Computed values

amorphous oxide of Ga and Zn in the atomic ratio 1:5, O atom (of a hydroxyl; neighbours Zn at 2.16 Å (which has 4 O), Zn at 2.19 Å (4 O), Zn at 2.19 Å (4 O); H at 0.974 Å; 0.97 Å from the defect) at interstitial H (charge -1; as a hydroxyl; nearest metals Zn at 2.3 Å, Zn at 2.5 Å, Zn at 2.8 Å, Zn at 3.0 Å and Zn at 3.4 Å); r2SCAN ΔSCF (remark: a learned potential made the glass; metals trap two of the electrons, and in HSE06 such forms are almost never as stable as charge +1; includes a lasting rearrangement of the glass; without the cell's charged background, about 0.2 eV higher per unit of positive charge); O 1s chemical shift in binding energy, referenced to the average of all O sites in the defect-free film 0.99 eV
molybdenite (MoS2) (No. 194), pair made of a sulfur vacancy and a hydrogen interstitial (V_S–H_i), 2H polytype, at the measured lattice, charge -1, C3v symmetry, local vibrational mode: the 2nd highest of 2, 2-fold degenerate; HSE; harmonic frequency ω 518 cm⁻¹
β-Si3N4(0001) with 6.0 surface NH2 and 6.0 surface NH species per square nanometre, reaction N-H* + Sb(NMe2)3 → N-Sb(NMe2)2* + HNMe2 (first ligand exchange), surface supercell of 1.50 nm²; RPBE//r2SCAN+rVV10 (remark: r2SCAN+rVV10 missed its lab check on barriers); activation barrier relative to the adsorbed state 1.00 eV; relative energy of the transition state (zero = separated reactants) 1.58 eV; E_b,rev referenced to the adsorbed products 0.23 eV
splitting of chemisorbed AlFI2 into adsorbed AlI2 and a fluorine adatom on Al-terminated Ni2Al3(10-11); r2SCAN+rVV10//rev-vdW-DF2 (remark: this method puts whole depositions too far uphill); ΔE of reaction with adsorbates at infinite separation 0.28 eV
GaN, pair made of an arsenic substitutional on nitrogen and a boron substitutional on gallium (As_N–B_Ga), charge +1, Cs symmetry, local vibrational mode: the 5th highest of 7, mainly a stretch of As-B, in a phonon gap; r²SCAN (remark: its lab check passed, but had no case like this); ¹¹B→¹⁰B isotope shift of the harmonic frequency for the defect's B atom 7.0 cm⁻¹; isotopic shift in harmonic frequency on replacing ¹⁴N with ¹⁵N at a site 1.58 Å from the defect's B -6.1 cm⁻¹
cleavage of CHCOH* into CCOH* and H* on Al/Cu-terminated η2-CuAl(001) (setting with b shortest and a longest); rev-vdW-DF2; TS C···H distance (bond cleavage) 1.99 Å; magnitude of the TS imaginary frequency with the slab atoms held fixed 667 cm⁻¹; Bader charge on the adsorbate in the transition state (net) -1.94 e; E_ZPE(TS) − E_ZPE(IS) -0.17 eV
adsorbed COOH on Mo(321) with preadsorbed (CH3)3CN at 3.0 per nm², A = 1.67 nm²; r2SCAN+rVV10//rev-vdW-DF2 (remark: the same calculation in rev-vdW-DF2 missed its lab check on clean surfaces; the layer rearranges into a lower form than its reference; the search may have missed a lower arrangement of the layer; the clean surface's cell may differ in width); adsorption energy difference from the bare surface (positive if weaker) 0.32 eV
rhombohedral GaInO4Zn (No. 160), beryllium substitutional on gallium (Be_Ga), ordered structure, -1 charge state; PBEsol (partly with r2SCAN force constants) + T-matrix (remark: not checked against measurements; the defect's scattering is probably a little low; a charged defect's resonance can depend on the cell's size; the real, disordered material conducts heat much less well); lowest phonon scattering resonance frequency (sharp or broad) from phase-shift analysis 3.7 THz